First-principles data

hydrogenated a-SiC containing 42 atom % H (Si40C44H60 supercell), reaction Si-CH3 + HF → Si-F + CH4 of one molecule with one Si-CH3 bond, at one 1.88 Å bond picked for a low transition state, with the attacked Si bonded to 2 C and 2 Si, and the leaving C to 3 H and 1 Si at angles of 108°, 109° and 114° to the bond | r2SCAN+rVV10 (remark: the glass is a bond-switching model) | ZPE correction to the energy of the unreacted molecule next to the bond (relative to the free gas and bare glass): 0.05 eV | change in zero-point energy from the isolated gas molecule and empty glass to the transition state: -0.04 eV | reaction zero-point correction ΔZPE (vs. free gas and empty glass, by-product outgassed): 0.02 eV
organosilicate glass (SiCOH) with CH2 as a quarter of its bridges (modelled as Si32C16O48H32), reaction Si-O + H2 → Si-H + H-O of one molecule with one Si-O bond, at one 1.63 Å bond picked for a low transition state, with the attacked Si bonded to 3 O and 1 C, and the leaving O to 2 Si at an angle of 127° to the bond | r2SCAN+rVV10 (remark: the glass is a bond-switching model) | ZPE correction to the energy of the unreacted molecule next to the bond (relative to the free gas and bare glass): 0.07 eV | zero-point energy correction to the reaction energy (relative to the free gas and the empty glass): 0.24 eV
a-SiCN:H with 39 at.% H (modeled as Si36N22C28H54), reaction Si-N + HF → Si-F + H-N of one molecule with one Si-N bond, at one 1.77 Å bond picked for a low transition state, with the attacked Si bonded to 1 H and 3 N, and the leaving N to 1 H and 2 Si at angles of 114° and 126° to the bond | r2SCAN+rVV10 (remark: the glass is a bond-switching model) | ZPE correction to the energy of the unreacted molecule next to the bond (relative to the free gas and bare glass): 0.07 eV | zero-point energy correction to the reaction energy (relative to the free gas and the empty glass): 0.12 eV
organosilicate glass (SiCOH) with CH3/Si = 2/3 (Si27C18O45H54 model), reaction Si-CH3 + H2O → Si-OH + CH4 of one molecule with one Si-CH3 bond, at one 1.83 Å bond picked as typical, with the attacked Si bonded to 3 O and 1 C, and the leaving C to 3 H and 1 Si at angles of 108°, 111° and 113° to the bond | r2SCAN+rVV10 (remark: the glass is a bond-switching model) | ZPE correction to the energy of the unreacted molecule next to the bond (relative to the free gas and bare glass): 0.08 eV | change in zero-point energy from the isolated gas molecule and empty glass to the transition state: -0.02 eV | reaction zero-point correction ΔZPE (vs. free gas and empty glass, by-product outgassed): 0.03 eV